Calculated properties

| Compound | Symmetry | System | Method | Remark | Result |
|---|---|---|---|---|---|
| rhombohedral PtSrCl6 | #166 | same cell size and shape as SrPtBr6 | HSE06+D3 | doubtful | reciprocal of the direction-averaged inverse hole effective mass 4.075 m_0 |
| YSO | P1 | - | DFT (LDA) | - | reciprocal of the direction-averaged inverse hole effective mass 1.572 m_0 |
| rhombohedral OsRbF6 | #166 | - | DFT-PBEsol | doubtful | reciprocal of the direction-averaged inverse hole effective mass 7.041 m_0 |
| LaCu2BiO2Se2 | P4mm | - | r2SCAN+SOC | - | reciprocal of the direction-averaged inverse hole effective mass 0.973 m_0 |
| corundum-type In2O3 | R-3c | +2.25% shear strain between [0001] and [1-100] | DFT (r2SCAN) | doubtful: two programs disagree under PBEsol | reciprocal of the direction-averaged inverse hole effective mass 1.607 m_0 |
| monoclinic C6H4ClNO | #4 | at 0.5 GPa | rVV10 | doubtful: it relaxed to a cell whose proportions differ from the given one's by over 8% | reciprocal of the direction-averaged inverse hole effective mass 2.264 m_0 |
| orthorhombic InCu3CaS4 | #40 | - | DFT (r2SCAN) | - | reciprocal of the direction-averaged inverse hole effective mass 0.754 m_0; median of the optical transition energies 4.916 eV |
| monoclinic Ca2SiSe4 | #11 | same cell size and shape as Ca2SiS4 | DFT-PBEsol | - | reciprocal of the direction-averaged inverse hole effective mass 0.371 m_0 |
| NaCN | Cc | at 0.5 GPa | optPBE-vdW | doubtful | reciprocal of the direction-averaged inverse hole effective mass 3.107 m_0 |
| monoclinic C16H11BrO | #14 | at 0.5 GPa | r2SCAN+rVV10 | - | reciprocal of the direction-averaged inverse hole effective mass 3.996 m_0 |
| monoclinic Zn2SrK2S4 | #12 | - | DFT-PBEsol | - | reciprocal of the direction-averaged inverse hole effective mass 0.874 m_0; GH 14.47 GPa; Young's modulus (Voigt–Reuss–Hill average) 36.39 GPa; polycrystalline Poisson's ratio ν (Hill average) 0.257; isotropic aggregate VP 3.742 km/s |
| cubic MoCu2O4 | #227 | - | DFT (r2SCAN) | doubtful | reciprocal of the direction-averaged inverse hole effective mass 2.237 m_0 |